- diamond cubic silicon (space group #227), germanium–germanium complex (Ge_Si–Ge_Si), charge 0, atom: Si with 3 Si at 2.35 Å and 1 Ge at 2.39 Å, 2.4 Å from the defect: PBEsol ΔSCF on r2SCAN geometries (remark: such values missed their lab check; one k-point can split like atoms by about 0.3 eV; the frozen core may make Si's shifts 10 to 20% too large) change in silicon 2p binding energy from its perfect-crystal value 0.01 eV
- a-SiO2 with an OH site density of 4.1 sites/nm², reaction O-[C4H12NSi]* + Ru(acac)3 → O-Ru(acac)2* + [C4H12NSi]acac (Ru(acac)3 = tris(acetylacetonato)ruthenium) at a full inhibitor layer of bis(dimethylamino)dimethylsilane (bound by SiMe2(NMe2)2 + H* → SiC4H12N* + C2H7N; 2.1 per nm²), 1.45 nm² periodic slab model: rev-vdW-DF2//r2SCAN+rVV10 (remark: not checked against measurements; a higher saddle may lie on the way; one patch of a glass that a learned potential made; the slab has a lower form) E_TS relative to the separated reactants 3.08 eV
- native copper oxide modeled as Cu2O(100) with 5.6 bridging OH nm⁻², bis(ethylcyclopentadienyl)ruthenium adsorbed on a full inhibitor layer of bis(dimethylamino)dimethylsilane (bound by SiMe2(NMe2)2 + H* → SiC4H12N* + C2H7N; 1.4 per nm²), less one molecule per cell,, at a gas pressure of 10 Pa, in a 1.43 nm² simulation cell: transition-state theory on r2SCAN+rVV10 (remark: not checked against measurements; with estimated vibrations) log10(equilibrium coverage) of the molecularly adsorbed species at 250 °C, as a fraction of sites and with reactions neglected -2.9
- a-Ga2O3, O atom (neighbours Ga at 1.78 Å (which has 4 O), Ga at 1.81 Å (4 O); 3.04 Å from the defect) at an O vacancy holding one H (charge -1; as H on metal; the missing O was bonded to 3 Ga; nearest metals Ga at 1.1 Å, Ga at 1.6 Å, Ga at 2.5 Å, Ga at 3.1 Å and Ga at 3.4 Å): LAK ΔSCF on r2SCAN geometries (remark: not checked against measurements; a learned potential made the glass; metals trap two of the electrons, and in HSE06 such forms are almost never as stable as charge +1; without the cell's charged background, about 0.2 eV higher per unit of positive charge) ΔBE(O 1s) relative to the O mean in the defect-free film -0.88 eV
- H2CN → HCN + H (gas phase), parent molecule: methaniminyl radical: r2SCAN-D4//ωB97X-D3(BJ) (remark: not checked against measurements) bond dissociation energy at 0 K 1.38 eV
- Ti interstitial inside the layer of free-standing monolayer 1T-PtSe2: r2SCAN+rVV10+SOC (remark: such values missed their lab check) (0/1-) level relative to the valence band maximum 1.54 eV, (0/1-) level's depth below the conduction band minimum -0.14 eV, defect level ε(0/-1) with respect to the vacuum level -4.21 eV
- amorphous In-Zn oxide (In:Zn = 1:3), Zn atom (bonded to 4 O at 1.91 to 2.06 Å) (the higher in coupling of 2 such), defect-free, quenched sample 4: r2SCAN with semicore states (remark: such values missed their lab check; a learned potential made the glass) ⁶⁷Zn quadrupole coupling C_Q (eQV_zz/h) 18.3 MHz
- the gas-phase dissociative electron attachment e⁻ + Pd(OH) → Pd + OH⁻: B2GP-PLYP-D3(BJ)//ωB97X-D3(BJ) (remark: not checked against measurements) thermochemical onset at 0 K 0.47 eV
- gaseous RhBr2, name: rhodium dibromide: CCSD(T)//ωB97X-D3(BJ) (remark: not checked against measurements; a ground state's spin is unsure) adiabatic ionization potential 9.49 eV
- H⁻ formation from gaseous CH2OH by electron-induced ion-pair dissociation, leaving HOCH⁺, parent molecule: hydroxymethyl radical: ωB97M-V//ωB97X-D3(BJ) (remark: not checked against measurements) thermochemical onset at 0 K 11.54 eV
- gas-phase reaction Ru(dmbd)(CO)2 + Si(NH2)(OSiH3)3 → RuH(NHSi(OSiH3)3)(dmbd)(CO)2, second reactant: a molecular model of an amino group on oxide; surface modeled: silicon oxynitride; dmbd: 2,3-dimethylbutadiene: ωB97M-V//ωB97X-D3(BJ) (remark: not checked against measurements) enthalpy barrier at 298 K with respect to the free reactants on the singlet potential energy surface 49.0 kJ mol⁻¹
- gas-phase reaction SnF2Cl2 → SnFCl2 + F: PBE0-D3(BJ) Sn-F internuclear distance to the outgoing ligand in the undissociated reactant 1.889 Å, total WMBO to the leaving ligand 0.62, relaxed force constant (1/compliance constant) of the scissile bond 421 N/m, Σq_Bader over the atoms of the leaving ligand, reactant state -0.69 e, D_e (frozen fragment geometries) 447 kJ mol⁻¹
- amorphous In-Zn oxide (In:Zn = 5:1), O atom (bonded to 3 In and 1 Zn; 3.67 Å from the defect) at interstitial H (charge +1; as a hydroxyl; nearest metals In at 2.4 Å, Zn at 2.5 Å, In at 2.6 Å, Zn at 2.9 Å and In at 3.2 Å): r²SCAN (remark: not checked against measurements; a learned potential made the glass; without the cell's charged background, about 0.2 eV higher per unit of positive charge; with the core hole its sign may differ) ΔE_B(O 1s, initial state) with respect to the pristine-film O average 0.23 eV, O 1s binding energy shift in the initial-state approximation, relative to the same atom without the defect 0.29 eV
- SiH4 adsorbed on the (111) facet of CoSi2 with Si as the terminating layer: r2SCAN+rVV10//rev-vdW-DF2 (remark: the same calculation in rev-vdW-DF2 missed its lab check on binding energies; an adsorbed state has a lower form, perhaps behind a barrier) adsorption free energy in the harmonic approximation at 200 °C and 10 Pa 0.72 eV, adsorption free energy in the harmonic approximation at 300 °C and 10 Pa 0.90 eV, adsorption free energy in the harmonic approximation at 400 °C and 10 Pa 1.08 eV
- 2H-molybdenum disulfide (space group #194), oxygen–vacancy complex (O_S–V_S), 2H polytype, at the measured lattice, charge 0, atom: S with 3 Mo at 2.40 to 2.43 Å, 3.1 Å from the defect: HSE06 ΔSCF on r2SCAN geometries (remark: such values missed their lab check, which had only other elements) change in sulfur 2p binding energy from its perfect-crystal value 0.02 eV
- substrate-free Hf0.5Zr0.5O2 film with a thickness of 6 cation layers, cut parallel to the (001) plane of the polar Pca21 crystal, polarization along c, alternating Hf and Zr planes, 1 F⁻ adsorbed on the positive surface and as many O replaced by F on the negative surface per 26 Å² cell: HSE06 on r2SCAN+rVV10 geometries (remark: this method missed its lab check; the k-mesh can miss a band edge) bulk-referenced IP on the positive side of the polarization 7.52 eV, bulk-referenced ionization potential of the negatively polarized surface 8.41 eV
- dissociative ionization of gas-phase InCl2Br by electron impact to give InCl2⁺ + Br + 2e⁻: CCSD(T)//ωB97X-D3(BJ) (remark: not checked against measurements) thermochemical onset at 0 K 11.31 eV
- amorphous In-Zn-O with In:Zn = 1:2, O atom (bonded to 1 In and 2 Zn; 3.52 Å from the defect) at an O vacancy (charge 0; the missing O was bonded to 2 In and 2 Zn; nearest metals In at 2.0 Å, Zn at 2.0 Å, Zn at 2.1 Å, In at 2.4 Å and Zn at 3.4 Å): r²SCAN (remark: not checked against measurements; a learned potential made the glass; it may ionize in a larger cell; with the core hole its sign may differ) ΔE_B(O 1s, initial state) with respect to the pristine-film O average -0.30 eV, O 1s binding energy shift in the initial-state approximation, relative to the same atom without the defect 0.01 eV
- (La_Zr, V_O) defect pair at the 180° domain wall parallel to (010) in the polar orthorhombic Pca2₁ phase of ZrO2, wall propagation by O passage through the cation plane, tetragonal mode flipped with zero polar-layer shift (local Pbca stacking), total defect charge +1, sites (0, 0, 0) and (0.25, -0.25, 0.25) of the nonpolar prototype cell, 3-fold O site, areal pair density 1/(54 Å²): PBEsol on r2SCAN+rVV10 geometries (remark: not checked against measurements) activation energy for motion of an equal area of pristine domain wall 0.650 eV
- adsorbed (CH3)3CNH2 on Co(0001): detailed balance with unit sticking on r2SCAN+rVV10//rev-vdW-DF2 (remark: the same calculation in rev-vdW-DF2 missed its lab check on binding energies) common logarithm of the desorption rate coefficient k_des in s⁻¹ at 200 °C 4.3, common logarithm of the desorption rate coefficient k_des in s⁻¹ at 300 °C 6.5, common logarithm of the desorption rate coefficient k_des in s⁻¹ at 400 °C 8.0
- formation of IrH2(NH2)(CO)3 from IrH(CO)3 and NH3 by gas-phase oxidative addition: ωB97M-V//ωB97X-D3(BJ) κ_Eckart (highest TS, 100 °C) 5, κ_Eckart (highest TS, 200 °C) 2.4, κ_Eckart (highest TS, 300 °C) 1.8, κ_Eckart (highest TS, 400 °C) 1.5
- Pt2Al3 (space group #164), platinum on the aluminum site (Pt_Al), Al 2d site: r2SCAN + dilute-defect thermodynamics (remark: not checked against measurements) E_f,eff (low T, stoichiometric composition) 2.73 eV
- AlHCl* → AlH* + Cl* on Al/Ir-terminated IrAl(110): optB88-vdW//rev-vdW-DF2 (remark: the same calculation in rev-vdW-DF2 missed its lab check; a bond is so stretched that an adsorbate may be little more than its pieces) activation barrier relative to the adsorbed reactant 1.03 eV
- reaction Ru(dmpd)* → Ru(CH3C(CH2)CHC(CH2)CH2)* + H* on Ru(10-15), dmpd: 2,4-dimethylpentadienyl: rev-vdW-DF2 (remark: this method missed its lab check) activation barrier relative to the adsorbed reactant 0.59 eV
- zinc-blende Ge0.5Si0.5, nitrogen interstitial (N_i): DD-RSH-CAM minimum N–Si interatomic distance in charge state +1 1.73 Å, minimum N–Si interatomic distance in charge state 0 1.71 Å, minimum N–Si interatomic distance in charge state -1 1.69 Å
- Sr-substituted polar orthorhombic HfO2 with Sr on 3.12% of cation sites and 1.56% of the O sites vacant to compensate it, (111) film with ε_xx = ε_yy = -1% in the film plane, one Hf31SrO63 SQS supercell, all polar units switched together via the tetragonal phase: PBEsol (remark: the same calculation in r2SCAN+rVV10 missed its lab check; the tetragonal structure is distorted; real films switch at far lower fields) intrinsic coercive field from the maximum slope of the switching path, forward 19.5 MV/cm, theoretical intrinsic coercivity from the steepest slope of the polarization-reversal path, backward 12.8 MV/cm
- zinc blende Ga0.75Sc0.25N with B on 4.17% of the cation sites, stress-free, one quasi-random Ga34Sc12B2N48 cell: PBEsol (remark: not checked against measurements) a-axis length 4.548 Å
- gas-phase dissociative electron attachment e⁻ + W(NtBu)2(NMe2) → W(NtBu)(NMe2) + NtBu⁻: ωB97M-V//ωB97X-D3(BJ) (remark: not checked against measurements; a ground state's spin is unsure) thermochemical onset at 0 K 5.49 eV
- elementary step BH2Cl* + * → BHCl* + H* on Mo(110): optB88-vdW//rev-vdW-DF2 (remark: the same calculation in rev-vdW-DF2 missed its lab check) activation barrier relative to the adsorbed reactant 0.53 eV, saddle-point energy with respect to the gaseous reactant -2.07 eV
- gas-phase dissociation ZnMe2(OMe2)⁺ → ZnMe(OMe2) + CH3⁺: ωB97M-V//ωB97X-D3(BJ) (remark: not checked against measurements) ΔE of dissociation at 0 K 5.02 eV
- bcc W(110) with one surface W vacancy per cell, 114 Å² surface cell: PBEsol + Boltzmann transport (remark: the same calculation in r2SCAN missed its lab check) diffusivity of surface scattering, 1 - p (0 if perfectly specular) 0.380, dρ/d(1/t) per surface in the thick-film limit, averaged over transport directions 5.11 μΩ cm nm, resistivity increase due to surface scattering times film thickness, per surface, for thick films carrying current along [001] 5.48 μΩ cm nm, resistivity increase due to surface scattering times film thickness, per surface, for thick films carrying current along [1-10] 4.74 μΩ cm nm, cross section for diffuse scattering per defect 36.4 Å², increase in ρt over the clean surface, normalized to 1 defect per nm² 4.89 μΩ cm nm
- gaseous GeClBr, name: bromochlorogermylene: binary-encounter-Bethe (BEB) theory on Hartree-Fock orbitals with an ωB97M-V threshold (remark: not checked against measurements) 100 eV total electron ionisation (EI) cross-section 9.77 Å², 200 eV total electron ionisation (EI) cross-section 7.28 Å², 500 eV total electron ionisation (EI) cross-section 4.06 Å², 1000 eV total electron ionisation (EI) cross-section 2.41 Å²